{"compound": "C40 TaSi2", "system": "Ge_Si, 5.56% Ge substitution", "method": "PBEsol", "DOS near EF (about ±0.4 eV) [states/eV per atom]": 0.307}
{"compound": "Ag4GeCS6", "space_group": "Cm", "method": "PBE0", "theoretical electronic band gap [eV]": 2.20}
{"compound": "rhombohedral Ga1 In1 Se2", "space_group": "R3m", "system": "two-dimensional crystal, 4-layer", "method": "r²SCAN+D4", "theoretical Eg (direct) [eV]": 0.887}
{"compound": "monoclinic Al1 As1 Mn2", "space_group": "P2_1", "system": "(100) surface plane, 4.7 Å slab", "method": "PBE", "DOS near EF (about ±0.2 eV) [states/eV per atom]": 0.584, "spin polarization P close to the Fermi level [%]": -9.90, "largest atomic spin magnetic moment [μ_B]": 3.081}
{"compound": "Pb2ZrTiO6", "space_group": "Amm2", "system": "(010) surface, 12.0 Å film", "method": "LDA", "remark": "doubtful: it includes the strain energy of another functional's geometry", "γ_surf [J m-2]": 0.96}
{"compound": "hexagonal Au1 Bi3 Ga2", "space_group": "P6/mmm", "system": "(11-20) surface plane, 10.9 Å slab", "method": "PBEsol", "WF [eV]": 4.21}
{"compound": "trigonal S1 Se3 Ta1 W1", "space_group": "P3m1", "system": "V_S⁰, calculated in a cell of 24 atoms", "method": "optB88-vdW", "remark": "doubtful", "DOS near EF (about ±0.4 eV) [states/eV per atom]": 0.256}
{"compound": "monoclinic In3 S1 Se2", "space_group": "Cm", "system": "two-dimensional crystal, 2-layer", "method": "optB88-vdW", "remark": "doubtful", "ionization energy [eV]": 6.00}